DFT results

Formula	Space group	System	Functional	Result
TaNiIrGa	I-4m2	-	r2SCAN	field gradient Vzz (Ir) -4.63 ×10²¹ V/m²; field gradient's asymmetry (Ir) 0.00; quadrupole coupling size (Ir) 91.3 MHz; highest NQR line (Ir) 45.7 MHz
F6 In1 K1 Rb2	No. 225	valence-band holes	HSE06 + spin-orbit coupling	Seebeck coefficient at 300 K (doping 1e+18 per cm³) 805 μV/K; Seebeck coefficient at 300 K (doping 1e+19 per cm³) 607 μV/K; Seebeck coefficient at 300 K (doping 1e+20 per cm³) 408 μV/K; Seebeck coefficient at 300 K (doping 1e+21 per cm³) 209 μV/K
CrNi5	Amm2	-	r2SCAN	electrons per atom (filled shells, Cr 3d) 5.1; band centre from the Fermi level (filled shells, Cr 3d) -2.43 eV; electrons per atom (filled shells, Ni 3d) 8.8; band centre from the Fermi level (filled shells, Ni 3d) -2.28 eV
Cr4 K1 Se8 V1	No. 2	-	r2SCAN	cohesive energy 3.80 eV/atom; density 5.04 g/cm³
Hf5 In3 Zn1	No. 193	-	r2SCAN	field gradient Vzz (Zn) -0.53 ×10²¹ V/m²; field gradient's asymmetry (Zn) 0.00; quadrupole coupling size (Zn) 1.57 MHz; highest NQR line (Zn) 0.472 MHz; field gradient Vzz (In) -7.16 ×10²¹ V/m²; field gradient's asymmetry (In) 0.86
zinc blende Ge0.5Si0.5	No. 216	Pt substituting for Ge	r²SCAN with HSE06 band edges	unpaired electrons (charge +2) 0.00
Al9 Ir2 Sr1	No. 191	193Ir nuclear gamma resonance (NGR) spectrum	r2SCAN	quadrupole splitting (Ir) -1.21 mm/s; field gradient Vzz (Ir) -7.84 ×10²¹ V/m²; field gradient's asymmetry (Ir) 0.00
P3221 SiO2(10-10) on P63mc GaN(10-10)	-	-	r²SCAN+rVV10	work of separation 1.55 J/m²; interface dipole 1.48 eV